{"formula": "Ti3SiC2", "sg": "P6_3/mmc", "case": "vacancy-mediated platinum diffusion, substitutional on the Si site, paired with V_Si", "xc": "optB86b-vdW on r²SCAN geometries", "remark": "not checked against measurements", "impurity–vacancy binding energy (positive if attractive) [eV]": -0.01}
{"formula": "AlTi2N", "sg": "P6_3/mmc", "case": "vacancy-mediated hafnium diffusion, substitutional on the Al site, paired with V_Al", "xc": "r²SCAN", "remark": "not checked against measurements", "impurity–vacancy binding energy (positive if attractive) [eV]": 0.03}
{"formula": "AlOs", "sg": "Pm-3m", "case": "vacancy-mediated zinc diffusion, substitutional on the Os site, paired with V_Os", "xc": "RPBE on r²SCAN geometries", "remark": "not checked against measurements", "impurity–vacancy binding energy (positive if attractive) [eV]": 0.26}
{"formula": "Ta2N", "sg": "P-31m", "case": "Pt migration by the vacancy mechanism, on Ta's site, paired with a vacancy of Ta", "xc": "r²SCAN", "remark": "not checked against measurements; the host rearranges differently round the pair and the lone vacancy", "impurity–vacancy binding energy (positive if attractive) [eV]": 0.52}
{"formula": "Ti2N", "sg": "P4_2/mnm", "case": "vacancy-mediated scandium diffusion, substitutional on the Ti site, paired with V_Ti", "xc": "r²SCAN", "remark": "not checked against measurements", "impurity–vacancy binding energy (positive if attractive) [eV]": 0.08}
{"formula": "TiSi2", "sg": "Fddd", "case": "Be migration by the vacancy mechanism, on Si's site, paired with a vacancy of Si, axes a < b < c", "xc": "PBEsol on r²SCAN geometries", "remark": "not checked against measurements", "impurity–vacancy binding energy (positive if attractive) [eV]": 0.01}
{"formula": "TiSi", "sg": "Pnma", "case": "Nb migration by the vacancy mechanism, on Ti's site, paired with a vacancy of Ti, axes b < c < a", "xc": "PBEsol on r²SCAN geometries", "remark": "not checked against measurements", "impurity–vacancy binding energy (positive if attractive) [eV]": 0.11}
{"formula": "TiRu", "sg": "Pm-3m", "case": "vacancy-mediated antimony diffusion, substitutional on the Ti site, paired with V_Ti", "xc": "optB86b-vdW on r²SCAN geometries", "remark": "not checked against measurements", "impurity–vacancy binding energy (positive if attractive) [eV]": 0.25}
{"formula": "AlNi", "sg": "Pm-3m", "case": "vacancy-mediated niobium diffusion, substitutional on the Al site, paired with V_Al", "xc": "optB86b-vdW on r²SCAN geometries", "remark": "not checked against measurements; in the lowest pair an atom of Ni has filled the Al vacancy and left its own site empty", "impurity–vacancy binding energy (positive if attractive) [eV]": 0.34}
{"formula": "Ti2CN", "sg": "I41/amd", "case": "Y migration by the vacancy mechanism, an ordered alloy, on Ti's site, paired with a vacancy of Ti", "xc": "r²SCAN", "remark": "not checked against measurements", "impurity–vacancy binding energy (positive if attractive) [eV]": 0.14}
{"formula": "MoP", "sg": "P-6m2", "case": "vacancy-mediated silver diffusion, substitutional on the P site, paired with V_P", "xc": "PBEsol on r²SCAN geometries", "remark": "not checked against measurements", "impurity–vacancy binding energy (positive if attractive) [eV]": 0.04}
{"formula": "ScAl3", "sg": "Pm-3m", "case": "vacancy-mediated calcium diffusion, substitutional on the Al site, paired with V_Al", "xc": "r²SCAN", "remark": "not checked against measurements", "impurity–vacancy binding energy (positive if attractive) [eV]": 0.53}
{"formula": "VN", "sg": "P-6m2", "case": "Be migration by the vacancy mechanism, on N's site, paired with a vacancy of N", "xc": "PBEsol on r²SCAN geometries", "remark": "not checked against measurements; a structure wasn't relaxed in its final electronic state", "impurity–vacancy binding energy (positive if attractive) [eV]": 1.08}
{"formula": "HfC", "sg": "Fm-3m", "case": "Si migration by the vacancy mechanism, on C's site, paired with a vacancy of C", "xc": "RPBE on r²SCAN geometries", "remark": "not checked against measurements", "impurity–vacancy binding energy (positive if attractive) [eV]": 0.12}
{"formula": "Al3Ni2", "sg": "P-3m1", "case": "vacancy-mediated silicon diffusion, substitutional on the Al site, paired with V_Al", "xc": "r²SCAN", "remark": "not checked against measurements", "impurity–vacancy binding energy (positive if attractive) [eV]": 0.17}
{"formula": "Al2Au", "sg": "Fm-3m", "case": "vacancy-mediated potassium diffusion, substitutional on the Al site, paired with V_Al", "xc": "optB86b-vdW on r²SCAN geometries", "remark": "not checked against measurements; may not be converged with the cell's size", "impurity–vacancy binding energy (positive if attractive) [eV]": 1.33}